Simulation summary

Within PBEsol, Mo cluster with 5 atoms on a free-standing MoS2 single layer containing V_S at one in 16 top S sites (most stable configuration found, no reaction with the surface) (remark: the same calculation in r2SCAN+rVV10 missed its lab check; each separated part has a vacancy of its own) is found to have an E_b/n relative to isolated adatoms (positive = attractive) of 0.53 eV.

the complexation of aqueous [Zr(OH)4(H2O)2] by C2H4O2 to form [Zr(C2H3O2)(OH)3(H2O)2] with loss of H2O (ligand, in any protonation state: acetate) was studied in ωB97M-V/SMD//B3LYP-D4 with no outer waters (remark: not checked against measurements, and ωB97M-V/SMD's mean absolute error on binding constants is 8.1 log units), where its decadic logarithm of K_eq at 25 °C equals 4.7 and its standard reaction Gibbs energy at 25 °C equals -27.1 kJ/mol.